DFT results

With r²SCAN, we obtain for Mg2Ge3O8 (space group C2/m) a formation energy of -2.2 eV/atom.
Calculations on alpha-Ta2SrO6 with r2SCAN+rVV10 yield a formation energy of -3.3 eV/atom.
With r2SCAN+rVV10, we obtain for La3N2 (space group P-3m1) a formation energy of -1.3 eV/atom.
With HSE06, we obtain for InTiZrN (space group P-3m1) a formation energy of -1.1 eV/atom.
Calculations on Pt2Ni3Fe3 (space group Fmmm) with r²SCAN yield a formation energy of -0.2 eV/atom.
With r²SCAN, we obtain for Cu5Y3 (space group Cmcm) a formation energy of -0.2 eV/atom.
With r2SCAN+D4, we obtain for BiSb2Te4 (space group R-3m) a formation energy of -0.1 eV/atom.
Calculations on huntite-type YGa3B4O12 (space group R32) with r²SCAN yield a formation energy of -2.6 eV/atom.
With r²SCAN, we obtain for Pd6ThNd (space group P4/mmm) a formation energy of -0.9 eV/atom.
Calculations on Sr3Pt2Cu (space group Pnma) with r²SCAN yield a formation energy of -0.7 eV/atom.
With r²SCAN, we obtain for Au8Ag (space group I4/mmm) a formation energy of 0.0 eV/atom.
With HSE06, we obtain for CaO3 (space group Aea2) a formation energy of -1.4 eV/atom.